monoclinic GeN₃Cl (P2₁/m) was studied in WC (remark: doubtful: it includes the strain energy of another functional's geometry), where its formation energy equals 0.1 eV per atom.

TiWCu2Ge4 (P4mm) was studied in DFT-HSE06 (remark: doubtful: it includes the strain energy of another functional's geometry), where its formation energy equals -0.1 eV per atom.

Within PET-OMat-S (machine-learned potential), orthorhombic Hf₃CN₂ (Immm) is found to have a formation energy of -1.6 eV per atom.

Within DFT-r2SCAN, orthorhombic Fr₂CsRbPt₂H₄ (Amm2) is found to have a formation energy of -0.4 eV per atom.